DFT results

- ScNbO4 in C2/m, +2.4% biaxial strain in the (001) plane: MACE-MPA-0 (machine-learned potential) lowest zone-centre optic mode frequency (negative when imaginary) -42.02 cm⁻¹
- Mg₅S₂SeTe₂ in No. 8: GGA-PBEsol heat of formation -1.12 eV/atom
- ScCo₂Sn in No. 225, (001) in-plane biaxial strain of +3%, no out-of-plane cell relaxation: LDA (VWN) computed band gap 0.00 eV
- K₂TlCl₃ in No. 71: r²SCAN lattice parameter a 4.472 Å, unit-cell edge length b 6.340 Å, c-axis lattice parameter 13.50 Å, ρ_calc 3.375 g/cc, mean nearest-neighbour distance 3.144 Å
- Ba₂Au₄ZnGaIn₂ in No. 21, -1% biaxial strain parallel to (001): r²SCAN computed band gap 0.00 eV
- RbKAu₂C₄ in No. 115: LDA static relative permittivity 9.1
- WMoO₆ in No. 160: GGA-PBEsol (remark: without LO-TO splitting) highest-frequency Γ mode without LO–TO splitting 1041 cm⁻¹
- Nb₃Rh in No. 123: r²SCAN DOS within ~0.2 eV of E_F 0.825 states/eV per atom, ⟨v_F⟩ 4.013 10⁵ m/s, E − E(Pm3̄n) 65.03 meV atom⁻¹